First-principles data

[r²SCAN] H_i defect in amorphous In-Sb oxide, cation ratio In:Sb = 5:1, electron chemical potential at the CBM, ½H₂ as the reservoir (remark: a learned potential made the glass; not checked against measurements; some of its traps are shallow in r2SCAN, and may ionise in a larger cell): standard deviation of the formation energy over sites, charge state -1 = 0.29 eV
[HISS] substitutional N at the O site in a-InGaZnO with In:Ga:Zn = 2:3:1, EF = CBM, chemical-potential references ½N₂, ½O₂ (remark: a learned potential made the glass; not checked against measurements, and a related check on crystals missed): standard deviation of the formation energy over sites, charge state +1 = 0.59 eV
[r²SCAN] an O vacancy holding one H in amorphous In-W oxide (In:W = 5:1), Fermi level at the conduction band minimum, against ½O2 and ½H2 (remark: a learned potential made the glass; not checked against measurements; single trapped electrons weren't searched, and may be lower in hybrids): standard deviation of the formation energy over sites, charge state +1 = 0.40 eV
[DD-PBE0] one H sitting in an O vacancy of amorphous Sn-Zn oxide having Sn:Zn = 1:1, EF = CBM, chemical-potential references ½O₂, ½H₂ (remark: a learned potential made the glass; not checked against measurements): standard deviation of the formation energy over sites, charge state +1 = 0.54 eV
[HISS] substitutional chlorine impurity (Cl_O) in an amorphous oxide of In and Ga in the atomic ratio 1:5, EF = CBM, chemical-potential references ½Cl₂, ½O₂ (remark: a learned potential made the glass; not checked against measurements): standard deviation of the formation energy over sites, charge state +1 = 0.57 eV
[HISS] V_O in amorphous In-Sn-Zn-O (In:Sn:Zn = 4:1:1 at. ratio), electron chemical potential at the CBM, ½O₂ as the reservoir (remark: a learned potential made the glass; not checked against measurements): standard deviation of the formation energy over sites, charge state +2 = 0.66 eV
[HSE06 (relaxed in HSE06)] an O vacancy in amorphous In-Sn-Zn oxide (In:Sn:Zn = 1:1:1), Fermi level at the conduction band minimum, against ½O2 (remark: a learned potential made the glass; not checked against measurements): standard deviation of the formation energy over sites, charge state +2 = 0.80 eV
[DD-PBE0] substitutional chlorine impurity (Cl_O) in an amorphous oxide of In and Zn in the atomic ratio 5:1, EF = CBM, chemical-potential references ½Cl₂, ½O₂ (remark: a learned potential made the glass; not checked against measurements; some sites trap no further electrons): standard deviation of the formation energy over sites, charge state +1 = 0.34 eV
[HSE06] V_O defect in amorphous In-Mg oxide, In/Mg = 5/1, electron chemical potential at the CBM, ½O₂ as the reservoir (remark: a learned potential made the glass; not checked against measurements; some of its traps are shallow in r2SCAN, and may ionise in a larger cell): standard deviation of the formation energy over sites, charge state 0 = 0.40 eV
[DD-PBE0] an O vacancy in amorphous In-Al oxide (In:Al = 2:1), Fermi level at the conduction band minimum, against ½O2 (remark: a learned potential made the glass; not checked against measurements): standard deviation of the formation energy over sites, charge state +2 = 0.67 eV
[HSE06 (relaxed in HSE06)] F_i defect in amorphous Ga-Zn oxide, cation ratio Ga:Zn = 1:1, electron chemical potential at the CBM, ½F₂ as the reservoir (remark: a learned potential made the glass; not checked against measurements): standard deviation of the formation energy over sites, charge state -1 = 0.31 eV